G0W0@ωB97X-D3(BJ)//ωB97X-D3(BJ) run on gaseous AlH(NEt2), name: (diethylamido)hydridoaluminium (remark: not checked against measurements) finished: vertical ionization energy from occupied level 13 (counted from the HOMO, degenerate levels as one) = 16.0 eV, vertical ionization energy from occupied level 14 (counted from the HOMO, degenerate levels as one) = 19.2 eV, vertical ionization energy from occupied level 15 (counted from the HOMO, degenerate levels as one) = 20.6 eV, vertical ionization energy from occupied level 16 (counted from the HOMO, degenerate levels as one) = 22.9 eV, vertical ionization energy from occupied level 17 (counted from the HOMO, degenerate levels as one) = 24.4 eV, vertical ionization energy from occupied level 18 (counted from the HOMO, degenerate levels as one) = 27.4 eV
G0W0@ωB97X-D3(BJ)//ωB97X-D3(BJ) run on gaseous MoCl3(OtBu), name: (tert-butoxo)trichloromolybdenum (remark: not checked against measurements) finished: vertical ionization energy from occupied level 13 (counted from the HOMO, degenerate levels as one) = 13.1 eV, vertical ionization energy from occupied level 14 (counted from the HOMO, degenerate levels as one) = 13.5 eV, vertical ionization energy from occupied level 15 (counted from the HOMO, degenerate levels as one) = 13.8 eV, vertical ionization energy from occupied level 16 (counted from the HOMO, degenerate levels as one) = 14.1 eV, vertical ionization energy from occupied level 17 (counted from the HOMO, degenerate levels as one) = 14.9 eV, vertical ionization energy from occupied level 18 (counted from the HOMO, degenerate levels as one) = 16.3 eV